monoclinic zirconium(IV) oxide in P21/c, (Cl_{O}–La_{Zr}) defect complex, charge +1, spin 1/2, on the O site with 3 Zr at a mean 2.09 Å, about C1 symmetry, nucleus: Zr with 6 O at 2.04 to 2.23 Å and 1 Cl at 2.60 Å, 4.94 Å from the atom with the most spin; PBEsol on HSE06 geometries (remark: this charge is never the stable one; the isotropic part is numerically unsure by about 3 MHz; the isotropic part lacks core polarization); isotropic component of the ⁹¹Zr hyperfine tensor -5.10 MHz
gaseous WCl5(NHtBu)⁺, doublet, cation of: (tert-butylamido)pentachlorotungsten; ωB97X-D3(BJ) (remark: the ion is at best metastable); Hirshfeld partial charge on tungsten 0.61 e; least positive Hirshfeld charge at a single Cl center -0.03 e; Hirshfeld charge of the most positive chlorine atom 0.06 e; HPA charge on the NHtBu ligand 0.37 e; unpaired spin population on tungsten from Hirshfeld analysis -0.01; least positive Hirshfeld spin population of any chlorine atom -0.02
corundum (aluminum(III) oxide), Os_{Al}, charge +2, spin 3/2, about C3 symmetry, nucleus: Os with 6 O at 1.91 to 1.96 Å, part of the defect and with the most spin; hybrid DFT (HSE06) (remark: transition-metal guests' couplings missed their lab check; much of the isotropic part may be the PAW potential's error; the PAW potential made test molecules' isotropic parts too large; the orbital term is left out, and may be large; the isotropic part lacks core polarization; in a test radical the isotropic part was over 25% off the all-electron value); ¹⁸⁹Os A-tensor principal component of least magnitude -326 MHz; intermediate-magnitude principal value of the ¹⁸⁹Os hyperfine tensor -328 MHz; ¹⁸⁹Os HFC tensor eigenvalue with the largest absolute value -328 MHz
a-Ga-Zn-O (cation ratio Ga:Zn = 1:2), Zn atom (bonded to 4 O; 3.76 Å from the defect) at an O vacancy (charge 0; the missing O was bonded to 1 Ga and 2 Zn; nearest metals Ga at 1.5 Å, Zn at 1.5 Å, Zn at 1.9 Å, Ga at 3.0 Å and Zn at 3.3 Å); DFT (r2SCAN) (remark: not checked against measurements; a learned potential made the glass; with the core hole its sign may differ); ΔE_B(Zn 1s, initial state) with respect to the pristine-film Zn average -0.54 eV; initial-state Zn 1s core-level binding energy shift relative to the same atom in the defect-free structure -0.13 eV
magnesium monoxide (MgO), (Al_{Mg}–Na_{Mg}) defect complex, charge 0, atom: O with 1 Al at 1.94 Å, 4 Mg at 2.02 to 2.27 Å and 1 Na at 2.22 Å, 1.9 Å from the defect; HSE06 ΔSCF on r²SCAN geometries (remark: such values missed their lab check); ΔE_B(O 1s) relative to the perfect crystal 0.02 eV
defect complex of an oxygen vacancy and an added fluorine atom near the a-Al2O3/a-SiO2 heterointerface, in the amorphous Al2O3, 2.6 Å away from interface 1; DFT (r2SCAN) (remark: one site in one model; the glass itself may hold the carrier; includes a wider rearrangement of the stack; the same calculation in HSE06 missed its lab check); E(+1/-1) − E_V, with E_V of amorphous Al2O3 3.79 eV
aqueous [Zr(HPO4)2(OH)(H2O)2]⁻ ion, pentagonal bipyramidal, singlet, ligand bound by 4 phosphoryl O, protonated at phosphoryl O ×2; ligand, in any protonation state: phosphate; B3LYP-D4/C-PCM with no outer waters; bond distance d(O–H) for the H with the most positive atomic charge 0.972 Å; zero-point energy correction 305.8 kJ mol⁻¹; CN_Zr 7
product complex of the gas-phase ligand exchange Ir(hfac)(CO)2 + AlCl3 → IrCl(CO)2 + Al(hfac)Cl2, singlet; hfac: hexafluoroacetylacetonate; ωB97X-D3(BJ); entropy change from the isolated reactants at 298 K and 1 bar -168.0 J/(mol K); additional inter-reactant Ir–Cl bond distance 2.38 Å; Mayer bond index of the additional Ir–Cl bond joining the two reactants 0.47; sum of Hirshfeld atomic charges Σq over the fragment from reactant 1 0.01 e
hydroxylated anatase TiO2(001), with 4.7 terminal OH per nm², C atom (bonded to H, O and C, and to O of the surface) of intact adsorbed butanal, coverage 0.78 per nm²; PBEsol ΔSCF on r²SCAN+rVV10 geometries (remark: the real surface's full reconstruction is left out; at best metastable, as a reacted form is lower; a bond of the surface opens); C 1s binding energy (referenced to the vacuum level of the adsorbate-free surface, calibrated to one measured line) 293.57 eV
amorphous Ta2O5 with 4.7 OH per nm², surface Ta atom (bonded to 6 O; 3.8 Å below the adsorbate-free surface's top heavy atom) beside intact adsorbed pyridine, coverage 0.79 per nm²; r²SCAN ΔSCF on r²SCAN+rVV10 geometries (remark: its lab check passed, but had no case like this; one small patch, and a learned potential made the glass; the surface is metastable, as it has a lower form; less sure for a transition metal in a compound); XPS chemical shift of Ta 4f7/2 from the substrate component -0.03 eV; ΔBE_initial(Ta 4f7/2) vs. substrate peak -0.09 eV; screening component of the substrate-referenced tantalum 4f7/2 binding-energy shift 0.06 eV
aniline adsorbed on α-cristobalite SiO2(101) with 4.9 OCH3 per nm², non-dissociative adsorption, θ = 0.61 nm⁻²; r²SCAN+rVV10 (remark: at best metastable, as a reacted form is lower in r2SCAN+rVV10); shortest N-H···O hydrogen bond length, from adsorbate H to acceptor O 1.99 Å; largest change in carbon-nitrogen bond length on adsorption -0.017 Å
the reaction Mo(N(CH3)2)4* + H* → Mo(N(CH3)2)3* + HN(CH3)2* on Si-terminated tetragonal MoSi2(112) precovered with 4.8 H per nm², 1.65 nm² cell; RPBE//rev-vdW-DF2 (remark: the barrier may be too low, as DFT didn't follow the whole path; DFT didn't follow the whole path); activation energy relative to the separately adsorbed reactants 1.49 eV
the reaction Rh(acac)(CO)2* + O* → Rh(CO)2* + CH3C(O)2CHC(CH3)O* on Rh(100), acac: acetylacetonate; r²SCAN+rVV10//rev-vdW-DF2 (remark: this method puts whole depositions too far uphill); ΔE_rxn (species adsorbed separately) 0.80 eV
Ge(100)-2×1 with each dimer capped by one OH and one H and all OH aligned along one side of the row, etch step (*Ge)2(*GeH)Ge(OH) + H2O(g) + H2O(g) → (*Ge)(*GeH)Ge(OH)2 + *GeH + H2O(g) (H2O breaking the Ge-Ge back bond, with a second H2O as the proton's relay), the Ge atom with initial neighbours O 1.80 Å, Ge 2.44 Å, Ge 2.45 Å, Ge 2.52 Å, cleaving its 2.45 Å bond, 1.28 nm² slab cell; r²SCAN+rVV10 (remark: its k-points omit Γ, so the gap may be too wide); highest occupied orbital energy of the initial slab on the absolute vacuum scale -5.08 eV; LUMO level of the slab before the etch step (E_vac = 0) -3.68 eV; E_HOMO − E_vac of the slab (after the step, any gaseous product desorbed) -5.11 eV
monoclinic gallium sesquioxide, Os_{Ga}, charge +1, spin 1, on the Ga site with 6 O at a mean 2.00 Å, about Cs symmetry, nucleus: Ga with 6 O at 1.91 to 2.16 Å, 3.14 Å from the atom with the most spin, mean of 2 alike; DD-PBE0 on HSE06 geometries; ⁶⁹Ga nuclear quadrupole coupling eQV_zz/h 12.6 MHz; net spin within the atom's Voronoi cell 0.007 electrons
Nb3Al in Pm-3n, free-standing 0.59 nm diameter [100] nanowire, 8 atoms per repeat, as Al2Nb6; RPBE on rescaled r²SCAN geometries (remark: functionals differ widely on its moments); largest atomic moment, m_max 0.25 μB; minimum atomic magnetic moment m_min (negative when opposite to the largest moment) -0.02 μB; net magnetic moment per 8-atom cell (sum of atomic moments) 0.50 μB
CH3Cl(ads) on Ni2Al3(10-11) with Al termination; rev-vdW-DF2; closest Cl(ads)–Al(surf) contact 2.65 Å; intra-adsorbate C–H bond length 1.09 Å; intra-adsorbate C–Cl bond length 1.81 Å
beta-trisilicon tetranitride in P63/m, Cd_{Si}, charge 0, spin 1, about Cs symmetry, nucleus: N with 2 Si at 1.71 Å and 1 Cd at 2.13 Å, 3.22 Å from the atom with the most spin; DD-PBE0 on HSE06 geometries; ¹⁴N Fermi contact hyperfine constant 10.9 MHz; ¹⁴N dipolar HFCC A_dip (A∥ = A_iso + 2A_dip) 16.5 MHz; ¹⁴N nuclear quadrupole coupling constant 4.35 MHz; net spin within the atom's Voronoi cell 0.674 electrons
gas-phase protolysis Pt(MeCp)(CH3)3 + (CH3)3CNH2 → Pt((CH3)3CNH)(MeCp)(CH3)2 + CH4; transition-state theory with Eckart tunneling on ωB97M-V//ωB97X-D3(BJ) (remark: this method missed its lab check on rates); log10 of the ratio of reaction rate to collision rate at 100 °C in the high-pressure limit -33.2; log10 of the ratio of reaction rate to collision rate at 200 °C in the high-pressure limit -27.8; log10 of the ratio of reaction rate to collision rate at 300 °C in the high-pressure limit -24.1; log10 of the ratio of reaction rate to collision rate at 400 °C in the high-pressure limit -21.5
the reactant complex of the gas-phase protolysis NbH3Cp2 + HCOOH → NbH3(HCOO)Cp + CpH, singlet; PW6B95-D3(BJ)//ωB97X-D3(BJ) (remark: not checked against measurements); 298 K enthalpy referenced to the isolated reactants -36.7 kJ mol⁻¹
indium monophosphide (InP), (N_{P}–P_{In}) defect complex, charge +1, spin 1/2, about C3v symmetry, nucleus: P with 3 P at 2.26 Å, part of the defect, 3.23 Å from the atom with the most spin; hybrid DFT (HSE06) (remark: this charge is never the stable one); net spin within the atom's Voronoi cell 0.043 electrons; site-projected net spin of s character (PAW sphere) 0.017 electrons; N_p↑ − N_p↓ in the atom's PAW sphere 0.023 electrons
the second intermediate in the aqueous cleavage of the Si-N bond of SiF3-N(SiH3)2 (a cluster model of silicon nitride) by H3PO4, 1 further explicit water, etchant at 1 mol/L, associative path; at this point: adduct; B3LYP-D4/C-PCM; internuclear distance of the scissile Si–N bond to the leaving group 1.978 Å; silicon–oxygen distance in the new bond 1.661 Å; new bond–leaving group bond angle 86 degrees
tetragonal rutile tin(IV) oxide, Mn_{Sn}, charge state 0, 3 unpaired spins, defect concentration 1e20 cm⁻³; r²SCAN + T-matrix and Boltzmann transport (remark: this method missed its lab check; leaves out scattering by the defect's spin or reorientation); avg. phonon-defect relaxation rate 1/τ_def (f = 1.5 THz) 0.37 ns⁻¹; avg. phonon-defect relaxation rate 1/τ_def (f = 2 THz) 1.3 ns⁻¹; avg. phonon-defect relaxation rate 1/τ_def (f = 3 THz) 12 ns⁻¹; avg. phonon-defect relaxation rate 1/τ_def (f = 4 THz) 36 ns⁻¹; avg. phonon-defect relaxation rate 1/τ_def (f = 6 THz) 63 ns⁻¹; avg. phonon-defect relaxation rate 1/τ_def (f = 8 THz) 78 ns⁻¹
pre-reactive complex for gas-phase ligand exchange between WBr5 and SiH2I2 to form WBr4I and SiH2BrI, total electron spin 1/2; r²SCAN-D4//ωB97X-D3(BJ) (remark: not checked against measurements; strong spin-orbit coupling is left out); 298 K enthalpy referenced to the isolated reactants 1.3 kJ mol⁻¹